Computed values

We ran harmonic transition-state theory on optB88-vdW//rev-vdW-DF2 on the transfer of one oxygen atom from HCOOH* to the surface, leaving CHOH*, on Ru(0001) initially covered with 1.3 EtCp groups/nm² (slab cell with a surface area of 1.59 nm²) (remark: the same calculation in rev-vdW-DF2 missed its lab check on clean surfaces' barriers) and found that its log10 k_fwd (s⁻¹) at 200 °C is 5.7, its log10 k_fwd (s⁻¹) at 300 °C is 6.8 and its log10 k_fwd (s⁻¹) at 400 °C is 7.6.